DFT results

1. CoCu2Al4 (space group C2/m): GGA-PBEsol lowest Γ-point phonon frequency excluding acoustic modes (imaginary reported as negative) 80.12 cm^-1
2. AlLa2Te (space group R-3m): HSE06 lowest Γ-point phonon frequency excluding acoustic modes (imaginary reported as negative) 93.78 cm^-1
3. Ba5N6Y (space group C2/m): MACE-MPA-0 (machine-learned potential) lowest Γ-point phonon frequency excluding acoustic modes (imaginary reported as negative) 32.47 cm^-1
4. Cu6Pb (space group R-3m): PET-MAD-S 1.6 (machine-learned potential) lowest Γ-point phonon frequency excluding acoustic modes (imaginary reported as negative) 46.79 cm^-1
5. As2Sc3Te (space group P-3m1): PET-MAD-S 1.6 (machine-learned potential) lowest Γ-point phonon frequency excluding acoustic modes (imaginary reported as negative) 94.91 cm^-1
6. C4H3N3 (space group Pc): PET-OMat-S+D3(BJ) (machine-learned potential) lowest Γ-point phonon frequency excluding acoustic modes (imaginary reported as negative) 67.05 cm^-1
7. AgBaCrNaO8V2 (space group P3m1): PET-OMat-S (machine-learned potential) lowest Γ-point phonon frequency excluding acoustic modes (imaginary reported as negative) -112.3 cm^-1
8. PtRhV2 (space group P4/mmm): PET-OMat-S (machine-learned potential) lowest Γ-point phonon frequency excluding acoustic modes (imaginary reported as negative) 92.27 cm^-1
9. Hf3ScP4 (space group P3m1): PET-OMAD-S (machine-learned potential) lowest Γ-point phonon frequency excluding acoustic modes (imaginary reported as negative) 81.49 cm^-1
10. Al3Co2Cu4Pt (space group P3m1): MACE-MPA-0 (machine-learned potential) lowest Γ-point phonon frequency excluding acoustic modes (imaginary reported as negative) 67.63 cm^-1
11. Al6Cu6Ti (space group Immm): PET-OMat-S (machine-learned potential) lowest Γ-point phonon frequency excluding acoustic modes (imaginary reported as negative) 90.80 cm^-1
12. CO2-III, (010) biaxial strain, ε = +0.75%: HSE06+D3 lowest Γ-point phonon frequency excluding acoustic modes (imaginary reported as negative) 54.99 cm^-1
13. MgPb2S5Sn2 (space group R-3m): PET-OMAD-S (machine-learned potential) lowest Γ-point phonon frequency excluding acoustic modes (imaginary reported as negative) 38.65 cm^-1
14. AuRhZr (space group I4mm): MACE-MPA-0 (machine-learned potential) lowest Γ-point phonon frequency excluding acoustic modes (imaginary reported as negative) 95.88 cm^-1
15. BiGaSe2Te (space group P3m1): rev-vdW-DF2 lowest Γ-point phonon frequency excluding acoustic modes (imaginary reported as negative) 24.63 cm^-1
16. AgCoTi6 (space group I4/mmm): HSE06 lowest Γ-point phonon frequency excluding acoustic modes (imaginary reported as negative) 115.5 cm^-1
17. CoSi2V2 (space group P4/mbm): SevenNet-0 (machine-learned potential) lowest Γ-point phonon frequency excluding acoustic modes (imaginary reported as negative) 115.4 cm^-1
18. Fe3Ni7PdPt (space group Pmmm): GGA-PBEsol lowest Γ-point phonon frequency excluding acoustic modes (imaginary reported as negative) 94.18 cm^-1
19. C3H3IN2O3 (space group P21/m), at 1.5 GPa: HSE06+D3(BJ) lowest Γ-point phonon frequency excluding acoustic modes (imaginary reported as negative) 41.17 cm^-1
20. Tl2FeFCl3 (space group Immm): GGA-PBEsol (remark: not the ground state) lowest Γ-point phonon frequency excluding acoustic modes (imaginary reported as negative) 27.07 cm^-1
21. Ba3HfSb6Zr2 (space group C2/m): SevenNet-0 (machine-learned potential) lowest Γ-point phonon frequency excluding acoustic modes (imaginary reported as negative) 40.42 cm^-1
22. Ba2BiI (space group P4/mmm): r²SCAN lowest Γ-point phonon frequency excluding acoustic modes (imaginary reported as negative) 33.16 cm^-1
23. Mo2SiSn (space group R3m): PET-OMat-S (machine-learned potential) lowest Γ-point phonon frequency excluding acoustic modes (imaginary reported as negative) 103.4 cm^-1
24. CaOSr3 (space group Pm-3m): GGA-PBEsol lowest Γ-point phonon frequency excluding acoustic modes (imaginary reported as negative) -82.84 cm^-1